When Pb2TeS (space group R-3m) (+3% biaxial strain in the (0001) plane, other dimensions held) is calculated with r2SCAN, the energy relative to the unstrained cell is 17.66 meV/atom and the mean in-plane stress, positive in tension is 2.936 GPa.